DFT results

| Compound | System | Theory | Remark | Result |
|---|---|---|---|---|
| alpha-cristobalite SiO₂(101) with a surface Cl concentration of 4.9 atoms nm⁻² | reaction Cl* + RuO4 → RuO4Cl* (bound by one of its O in the place of that Cl), cell footprint 1.63 nm², gas pressure set to 10 Pa | transition-state theory on ωB97M-V//r²SCAN+rVV10 | r2SCAN+rVV10 missed its lab check on sticking probabilities; its electronic state is in doubt; the product can fall back, so it assumes a further step that takes 1 s | log10 of the site-normalised net rate (s⁻¹) at 150 °C, parallel reactions not considered -17.9; log10 of the site-normalised net rate (s⁻¹) at 250 °C, parallel reactions not considered -16.8; log10 of the site-normalised net rate (s⁻¹) at 350 °C, parallel reactions not considered -16.0; log10 of the site-normalised net rate (s⁻¹) at 450 °C, parallel reactions not considered -15.5 |
| wz-CoO(0001) with 5.7 bridging OH nm⁻², as a model of the native oxide on cobalt | reaction Ru(PhEt)(Et-chd) → C16H21Ru* + H* (by C-H scission, and then H2O leaves to the gas, taking the surface's OH with it; Ru(PhEt)(Et-chd) = (1-ethyl-1,4-cyclohexadiene)(ethylbenzene)ruthenium), surface cell area 1.40 nm² | optB88-vdW//r²SCAN+rVV10 | r2SCAN+rVV10 missed its lab check on barriers; a lower path may exist; this method nearly closes the oxide's gap | ΔE‡ relative to the separated reactants 0.21 eV |